Simulation summary

Compound, Symmetry, Case, Theory, Mean outward NN displacement Δr around the defect [angstrom], Maximum host-atom displacement [angstrom]
TiAgAl3, "R3m, #160", "neutral titanium-on-aluminum antisite defect (Ti(Al)) (next to 9 Al and 3 Ti), 35 atoms/cell", r2SCAN, 0.009, 0.079